Calculated properties

Formula & Case & Functional & Remark & Mean reaction energy (from zero up to this coverage) [eV] \\
\hline
initially bare Si(100), with buckled dimers (p(2×2)), after adsorbing 8.5 I per nm² & reaction HI(g) → I(surface) + 1/2 H2(g), 1.18 nm² cell & r2SCAN+rVV10 & this method missed its lab check on metals; a rebuilt layer, which a real surface needn't reach & -1.41 \\
S-covered Cu(100) at a coverage of 7.9 S atoms/nm², starting from the clean surface & reaction H2S(g) → S(surface) + H2(g), cell area 1.01 nm² & r2SCAN+rVV10 & this method missed its lab check & -1.46 \\